[r²SCAN+rVV10] KFeC6O3N3 (R-3, no. 148): potassium 3p occupation number per atom = 6.0, normalized first moment of the occupied K 3p projected density of states about the VBM = -9.97 eV, iron 3d occupation number per atom = 6.8, normalized first moment of the occupied Fe 3d projected density of states about the VBM = -1.67 eV, carbon 2p occupation number per atom = 2.3, normalized first moment of the occupied C 2p projected density of states about the VBM = -3.75 eV
[r²SCAN+rVV10 shifted to the HSE06 gap] HoIBr2 (C2/m): refractive index in the long-wavelength limit = 1.95, electronic dielectric constant = 3.79, real part of the complex refractive index at 589 nm = 2.00, long-wavelength refractive-index anisotropy = 0.065, Δn(589 nm) = 0.079, Abbe no. = 22
[DFT-r2SCAN] Rb2KScF6 (I4/m): rubidium 4p occupation number per atom = 6.0, normalized first moment of the occupied Rb 4p projected density of states about the VBM = -6.88 eV, potassium 3p occupation number per atom = 6.0, normalized first moment of the occupied K 3p projected density of states about the VBM = -8.93 eV, scandium 3d occupation number per atom = 1.0, normalized first moment of the occupied Sc 3d projected density of states about the VBM = -1.42 eV
[r²SCAN+rVV10] Bi2PdCs6 (R-3m, no. 166): V/N = 46 Å³ per atom
[DFT-r2SCAN] RuHfCaO6 (P-31c, no. 163): site-resolved magnetic moment (Ru) = 1.14 Bohr magnetons, site-resolved magnetic moment (O) = 0.06 Bohr magnetons
[DFT-r2SCAN] Ba2SrYO4 (P2/m): barium 5p occupation number per atom = 5.8, centroid of the occupied Ba 5p PDOS (E_F = 0) = -14.22 eV, yttrium 4d occupation number per atom = 1.3, centroid of the occupied Y 4d PDOS (E_F = 0) = -4.71 eV, oxygen 2p occupation number per atom = 5.2, centroid of the occupied O 2p PDOS (E_F = 0) = -4.48 eV
[DFT-r2SCAN] PdNi5B2 (Immm, no. 71): minimum Ni–B interatomic distance = 1.99 Å, minimum Ni–Pd interatomic distance = 2.54 Å
[DFT-r2SCAN] Ga2Zn3Sr (C2/m, no. 12): Bader partial charge averaged over Sr sites = 1.35 e, Bader partial charge averaged over Zn sites = -0.09 e, Bader partial charge averaged over Ga sites = -0.54 e
[DFT-r2SCAN] In2Pd3Sc (P-3m1, no. 164): minimum Pd–In interatomic distance = 2.78 Å, minimum Sc–Pd interatomic distance = 2.82 Å
[DFT-r2SCAN] AgInS2O8 (C2/m, no. 12): Bader partial charge averaged over Ag sites = 0.81 e, Bader partial charge averaged over In sites = 2.16 e, Bader partial charge averaged over S sites = 4.09 e, Bader partial charge averaged over O sites = -1.39 e
[DFT-r2SCAN] Zn2Ca2Si3 (Cmcm, no. 63): compression modulus = 70 GPa
[r²SCAN+U] Mn4MgCu3O12 (Im-3, no. 204): site-resolved magnetic moment (Cu) = -0.62 Bohr magnetons, site-resolved magnetic moment (Mn) = 2.56 Bohr magnetons, site-resolved magnetic moment (O) = -0.07 Bohr magnetons